r2SCAN+rVV10 run on Br₈N₃P₃ (Cm) finished: net magnetic moment μ = 0.00 μB per atom